Compound, System, Functional, Remark, Activation barrier (from the adsorbed state) [eV], Transition-state energy (relative to the separated reactants) [eV], Reverse barrier (from the adsorbed products) [eV]
amorphous SiO₂ with an areal fluorine density of 4.1 atoms/nm², "etch step (*O)SiF3 + ClF3(g) → *OClF2 + SiF4(g) (ClF3 breaking the last Si-O back bond; once the site has reacted with 2 HF), Si site with initial Si-F bond lengths of 1.56, 1.57 and 1.57 Å and Si-O of 1.60 Å, cleavage of the 1.60 Å bond, 1.45 nm² surface cell", r2SCAN+rVV10, "this method missed its lab check on barriers; a lower path may exist; one patch of a glass that a learned potential made; one site of one small amorphous model; the surface is metastable, as it has a lower form", 1.11, 0.64, 0.64